Q: What does r2SCAN+rVV10 give for SrAu2Sb2 [P21/m]?
A: The volume is 25.4 Å³/atom.

Q: What does r²SCAN give for Pd2Au7 [P-31m]?
A: The volume is 16.9 Å³/atom.

Q: What does r²SCAN give for Ag2AlBS4 [I-4]?
A: The volume is 18.6 Å³/atom.

Q: What does HSE06 give for As2S5 [Pccn]?
A: The volume is 36.5 Å³/atom.